Calculated properties

compound & symmetry & theory & calculated bandgap [eV] \\
\hline
Li3Fe2(P2O7)2 & P1 & DFT-HSE06 & 1.38 \\
RuSi2O6 & C2 & DFT-r2SCAN & 1.15 \\
gallium(II) oxide & Pnma & DFT-HSE06 & 3.54 \\
Ag2FeO4 & Fddd & DFT-HSE06 & 0.41 \\